Computed values

MEAM (force field) run on CsCl-type LiMg, at 3 GPa (remark: without LO-TO splitting) finished: highest zone-center phonon frequency = 290 cm-1
SevenNet-l3i5 (machine-learned potential) run on orthorhombic CoNiGeSi (space group Pmm2, No. 25) (remark: without LO-TO splitting) finished: highest zone-center phonon frequency = 404 cm-1
PET-MAD-S 1.6 (machine-learned potential) run on Hf2ZrTiSi4 (space group Pmm2) (remark: without LO-TO splitting) finished: highest zone-center phonon frequency = 376 cm-1
PET-OMAD-S (machine-learned potential) run on trigonal ordered Hg₀.₅Zn₀.₅S₀.₇₅Se₀.₂₅ (space group P3m1, No. 156) (remark: without LO-TO splitting) finished: highest zone-center phonon frequency = 310 cm-1
GGA-PBEsol run on rhombohedral KO₃Br (space group R3m, No. 160), +1.5% shear strain between [0001] and [11-20] (remark: without LO-TO splitting) finished: highest zone-center phonon frequency = 770 cm-1
PET-OMat-S (machine-learned potential) run on rhombohedral ordered RuGe₀.₂₅Si₀.₇₅ (space group R3, No. 146) (remark: without LO-TO splitting) finished: highest zone-center phonon frequency = 420 cm-1
SevenNet-0+D3(BJ) (machine-learned potential) run on Sr2PbSnO6 (space group C2/m) (remark: without LO-TO splitting) finished: highest zone-center phonon frequency = 658 cm-1
PET-OMat-S (machine-learned potential) run on rhombohedral ScNiO₃ (space group R3, No. 146) (remark: without LO-TO splitting) finished: highest zone-center phonon frequency = 575 cm-1
PET-OMAD-S (machine-learned potential) run on cubic LaAlO3 (space group Pm-3m), +3% uniaxial strain along [111] (remark: without LO-TO splitting) finished: highest zone-center phonon frequency = 636 cm-1
MACE-MPA-0 (machine-learned potential) run on trigonal MgCd₂O₃ (space group P-3m1, No. 164) (remark: without LO-TO splitting) finished: highest zone-center phonon frequency = 491 cm-1
GGA-PBE run on orthorhombic ordered Ba₀.₅Ca₀.₅TiO₃ (space group Amm2, No. 38), +2% biaxial strain in the (001) plane (remark: without LO-TO splitting) finished: highest zone-center phonon frequency = 673 cm-1
MACE-MPA-0 (machine-learned potential) run on hexagonal CuMgS₂ (space group P-6m2, No. 187) (remark: without LO-TO splitting) finished: highest zone-center phonon frequency = 477 cm-1
GGA-PBEsol run on monoclinic Zn₂BiNbN₄ (space group Pm, No. 6) (remark: without LO-TO splitting) finished: highest zone-center phonon frequency = 867 cm-1
SevenNet-l3i5 (machine-learned potential) run on cubic ZrSeS (space group P2₁3, No. 198) (remark: without LO-TO splitting) finished: highest zone-center phonon frequency = 226 cm-1
PET-OMat-S (machine-learned potential) run on tetragonal PdAg₃ (space group I4/mmm, No. 139), +3% uniaxial strain along [001] (remark: without LO-TO splitting) finished: highest zone-center phonon frequency = 166 cm-1
PET-OMat-S (machine-learned potential) run on rhombohedral ZrMoN₂ (space group R-3m, No. 166) (remark: without LO-TO splitting) finished: highest zone-center phonon frequency = 551 cm-1
MACE-MPA-0 (machine-learned potential) run on NbSiC2 (space group P-4m2) (remark: without LO-TO splitting) finished: highest zone-center phonon frequency = 515 cm-1
PET-OMat-S (machine-learned potential) run on tetragonal MnFeCo₃Ni₃ (space group P4mm, No. 99) (remark: without LO-TO splitting) finished: highest zone-center phonon frequency = 282 cm-1
SevenNet-0 (machine-learned potential) run on tetragonal RbGaCuN₂ (space group P-4m2, No. 115) (remark: without LO-TO splitting) finished: highest zone-center phonon frequency = 400 cm-1
GGA-PBE run on trigonal B₃PAsSb (space group P3m1, No. 156) (remark: without LO-TO splitting) finished: highest zone-center phonon frequency = 760 cm-1
PET-MAD-S 1.6 (machine-learned potential) run on W2Mo (space group P-3m1) (remark: without LO-TO splitting) finished: highest zone-center phonon frequency = 202 cm-1
PET-MAD-S 1.6 (machine-learned potential) run on tetragonal Al₂AsN (space group P4/mmm, No. 123), -4.5% uniaxial strain along [100], other dimensions held (remark: without LO-TO splitting) finished: highest zone-center phonon frequency = 513 cm-1
PET-OMAD-S (machine-learned potential) run on hexagonal TiSiC₂ (space group P6₃mc, No. 186) (remark: without LO-TO splitting) finished: highest zone-center phonon frequency = 785 cm-1
GGA-PBE run on tetragonal ordered In₀.₅Al₀.₅P (space group P-4m2, No. 115), +1.6% biaxial strain in the (001) plane, other dimensions held (remark: without LO-TO splitting) finished: highest zone-center phonon frequency = 380 cm-1